Simulation summary

Formula  Space group  Theory  Shortest distance between two atoms [Å]
monoclinic NiCdSb4  #14  GGA-PBE  2.537
monoclinic GaAlO3  #12  DFT-LDA  1.820
Ga5As3Sb2  Cm  GGA-PBE  2.496
monoclinic ordered LiGa0.5Al0.5O2  #12  GGA-PBE  1.942